## CaMgF4 (P4/mmm), Ag substituting for Ca, 1 in 4
HSE03 results
net magnetic moment of the simulation cell (spin only): 1 μ_B

## CdO (Fm-3m), Cr substituting for Cd, 25% Cr
SCAN results
remark: doubtful: the moment doesn't fit the electron count, so bands are partly filled on this k-mesh
net magnetic moment of the simulation cell (spin only): 3.888 μ_B
maximum site-projected spin moment: 3.756 μ_B

## MgNa₆O₄ (P6₃mc, hexagonal), substitutional Cl on the O site (6-fold site), on 1 of 16 sublattice sites
r2SCAN results
remark: doubtful
net magnetic moment of the simulation cell (spin only): 0.312 μ_B
maximum site-projected spin moment: 0.004 μ_B

## w-BN (P63mc), neutral B vacancy, 36-atom cell
PBEsol results
remark: doubtful: the moment doesn't fit the electron count, so bands are partly filled on this k-mesh
net magnetic moment of the simulation cell (spin only): 1.312 μ_B
maximum site-projected spin moment: 0.206 μ_B

## GaInP₂ (Cm, monoclinic), neutral missing Ga atom (site 1 of 3), 36 atoms per supercell
PBE results
remark: doubtful
net magnetic moment of the simulation cell (spin only): 0.496 μ_B
maximum site-projected spin moment: 0.070 μ_B

## AgAsHgS₃ (Cc, monoclinic), neutral missing Ag atom, 36 atoms per supercell
PBE results
net magnetic moment of the simulation cell (spin only): 0.988 μ_B
maximum site-projected spin moment: 0.192 μ_B

## Ba₂CaMoO₆ (I4/m, tetragonal), neutral missing Ba atom, 30 atoms per supercell
r2SCAN results
net magnetic moment of the simulation cell (spin only): 2 μ_B
maximum site-projected spin moment: 0.622 μ_B

## MoS₄Sn (P6̄m2, hexagonal), neutral missing S atom (next to 3 Mo), biaxial ε∥ = +2.4% on (0001), 24 atoms/cell
LDA results
net magnetic moment of the simulation cell (spin only): 0.000 μ_B
maximum site-projected spin moment: 0.000 μ_B

## spinel cadmium gallate (Fd3̄m, cubic), substitutional N on the O site, x_N = 3.12%
PBEsol results
net magnetic moment of the simulation cell (spin only): 0.999 μ_B
maximum site-projected spin moment: 0.373 μ_B

## C₂GeSi (P4̄m2, tetragonal), substitutional B on the C site (next to 4 Si), on 1 of 16 sublattice sites
r2SCAN results
remark: doubtful
net magnetic moment of the simulation cell (spin only): 0.258 μ_B
maximum site-projected spin moment: 0.065 μ_B

## wurtzite magnesium telluride, neutral Mg-on-Te antisite, biaxial ε∥ = -0.5% on (0001), 36 atoms/cell
r2SCAN results
net magnetic moment of the simulation cell (spin only): 1.999 μ_B
maximum site-projected spin moment: 0.082 μ_B

## Hf₃Se₅Te₃Zr (Pm, monoclinic), substitutional Cl on the Se site (site 2 of 5), on 1 of 10 sublattice sites
PBE+D3(BJ) results
remark: doubtful
net magnetic moment of the simulation cell (spin only): 0.380 μ_B
maximum site-projected spin moment: 0.067 μ_B